DFT results

According to HSE06 ΔSCF on r2SCAN geometries, a Ga atom (neighbours O at 1.84, 1.98, 1.98 and 2.01 Å; H at 1.60 Å; nearest metal Ga at 2.92 Å; 1.6 Å from the defect) at an O vacancy holding two H (charge 0; as two H on metals; the missing O was bonded to 3 Ga; nearest metals Ga at 1.6 Å, Ga at 1.8 Å, Ga at 2.7 Å, Ga at 2.8 Å and Ga at 3.4 Å) in amorphous Ga2O3 (a-Ga2O3) (remark: not checked against measurements; a learned potential made the glass) has a core-level Ga 2p binding-energy shift (relative to its element's mean in the defect-free film) of 0.04 eV.

At the HSE06 ΔSCF on r2SCAN geometries level, a Ga atom (neighbours O at 1.81, 1.83, 1.86 and 1.90 Å; nearest metal Zn at 2.93 Å; 3.64 Å from the defect) at interstitial H (charge +1; as a hydroxyl; nearest metals In at 2.6 Å, In at 2.7 Å, Ga at 3.0 Å, Ga at 3.0 Å and Zn at 3.4 Å) in amorphous InGaZnO4 (a-InGaZnO4) (remark: not checked against measurements; a learned potential made the glass; without the cell's charged background, about 0.2 eV higher per unit of positive charge) shows a core-level Ga 2p binding-energy shift (relative to its element's mean in the defect-free film) of -0.06 eV.